First-principles data

Task: estimate the LAK on r2SCAN geometries result for a Ga atom (bonded to 5 O; 3.62 Å from the defect) at an O vacancy holding one H (charge +1; as H on metal; the missing O was bonded to 3 In; nearest metals In at 2.1 Å, In at 2.3 Å, In at 2.5 Å, In at 3.1 Å and In at 3.2 Å) in non-crystalline In–Ga–Zn oxide with [In]:[Ga]:[Zn] = 4:1:1 (remark: such values missed their lab check; a learned potential made the glass).
Answer: quadrupole coupling C_Q of ⁷¹Ga -15.3 MHz

Q: What does harmonic transition-state theory on RPBE//rev-vdW-DF2 give for the reaction Al(EtCp)I2* → Al(EtCp)I* + I* on Al-terminated Ni2Al3(10-11) (remark: an adsorbate's ring lies on the surface, and has nearly left its metal)?
A: The log10 of the forward rate constant in s⁻¹ (200 °C) is 12.0, the log10 of the forward rate constant in s⁻¹ (300 °C) is 12.0 and the log10 of the forward rate constant in s⁻¹ (400 °C) is 12.1.

Q: What does LAK give for Cl-substituted N site in an a-HfO$_2$ layer stack contacted by TiN(001) electrodes (electrode plane in contact with the oxide, interface 1, first shell of 5 Ti, defect coverage 8.6×10¹³ cm⁻²) (remark: one site in one model; only its sign was checked against measurements)?
A: The shift of the electron barrier (positive if the effective work function rises) is -0.03 eV.

Task: estimate the rev-vdW-DF2//r2SCAN+rVV10 result for the etch step (*Si)3SiBr + HF(g) → (*Si)2SiBrF + *SiH (HF breaking the Si-Si back bond) on Br/Si(111) at a coverage of one Br on every top-layer Si atom (1.15 nm² surface cell) (remark: not checked against measurements; other bonds change too; the product probably lies well above its usual form).
Answer: reaction energy (from the separated reactants to the product) 0.86 eV